Computed values

compound, space group, system, theory, remark, result
(010)-oriented RbCsHOCl surface, "Cm, #8", 10.8 Å film, r2SCAN+D4, -, electron affinity 1.44 eV
Ti6NO, "P-31c, #163", -, r2SCAN+D3(BJ), doubtful: it includes the strain energy of another functional's geometry, formation energy -1.34 eV per atom
(100)-oriented NiEu2BaO5 surface, "Immm, #71", 7.5 Å film, GGA-PBEsol, -, surface energy 1.05 J/m²
ZrHf6N7, "C2/m, #12", -, GGA-PBEsol, doubtful: it relaxed to a cell whose proportions differ from the given one's by over 8%, density of states within about 0.4 eV of the Fermi level 0.307 states/eV per atom